With HSE06 hybrid DFT, we obtain for Ba$_4$In$_2$S$_5$Te$_2$ [P4/mbm] a calculated E$_{gap}$ of 2.90 eV.
With r2SCAN meta-GGA, we obtain for RuSn [Pm-3m] a L* value of 78, a CIELAB red-green coordinate a* of -2, a b* coordinate in CIELAB colour space of 9 and a C* value in CIELAB color space of 9.
Calculations on Se$_5$SnSr$_2$Zn [Cmc2$_1$] with r2SCAN+rVV10 yield a m$_h$* along c of 0.21 m0, a hole eff. mass (a direction) of 1.3 m0 and an effective mass of holes in the b direction of 1.5 m0.
Calculations on RuScZn [Imma] with r2SCAN meta-GGA yield a magnetization of 0.10 T and a spin polarization at the Fermi level of 7 %.